Simulation summary

With r2SCAN, we obtain for the coherent twin boundary on (111) in CSi (F$\bar{4}$3m, no. 216) (rotation twin, p = 2×10²⁰ cm⁻³) a dilatation normal to the fault plane of 0.009 Å.